wurtzite GaN, pair made of a Be-on-Ga substitution and a Mn-on-Ga substitution, charge +1, spin 1, about Cs symmetry, nucleus: Be with 3 N at 1.73 Å, part of the defect, 3.43 Å from the atom with the most spin by hybrid DFT (HSE06) → smallest-magnitude principal ⁹Be hyperfine value 0.03 MHz, middle in absolute value of the three ⁹Be principal hyperfine couplings 0.04 MHz, largest-magnitude principal ⁹Be hyperfine value -0.85 MHz